Formula  Symmetry  Method  Remark  Energy of mixing ΔE<sub>mix</sub> (reference states: BaPbTa<sub>2</sub>O<sub>6</sub> and BaPbNb<sub>2</sub>O<sub>6</sub>, both in space group P4/mmm) [meV atom⁻¹]
ordered BaPbTa<sub>1.5</sub>Nb<sub>0.5</sub>O<sub>6</sub>  #107  BEEF-vdW  doubtful: it includes the strain energy of another functional's geometry  -6.284